Nb3S2 (niobium sulfide) [I4/mmm, tetragonal], start: r²SCAN; G₀W₀@r2SCAN; quasiparticle weight Z at the Fermi level by G0W0 from r2SCAN: 0.72; narrowing of the bands at the Fermi level by G0W0 from r2SCAN: 5 %; occupied bandwidth by G0W0 from r2SCAN: 7.67 eV
KPd6Se2 (potassium palladium selenide) [P4/mmm, tetragonal], start: r²SCAN; G₀W₀@r2SCAN; quasiparticle weight Z at the Fermi level by G0W0 from r2SCAN: 0.64; narrowing of the bands at the Fermi level by G0W0 from r2SCAN: 13 %; occupied bandwidth by G0W0 from r2SCAN: 6.97 eV
Ba2CuSn3 [Fmmm], start: r²SCAN; G₀W₀@r2SCAN; quasiparticle weight Z at the Fermi level by G0W0 from r2SCAN: 0.70; narrowing of the bands at the Fermi level by G0W0 from r2SCAN: 0.00 %; occupied bandwidth by G0W0 from r2SCAN: 4.25 eV
LiTiS2 [R3m], start: r²SCAN; G₀W₀@r2SCAN; quasiparticle weight Z at the Fermi level by G0W0 from r2SCAN: 0.59; narrowing of the bands at the Fermi level by G0W0 from r2SCAN: 7 %; occupied bandwidth by G0W0 from r2SCAN: 7.33 eV
Ba4PbBi3O12 [P-1], start: r²SCAN; G₀W₀@r2SCAN; quasiparticle weight Z at the Fermi level by G0W0 from r2SCAN: 0.663; narrowing of the bands at the Fermi level by G0W0 from r2SCAN: -11 %; occupied bandwidth by G0W0 from r2SCAN: 13.77 eV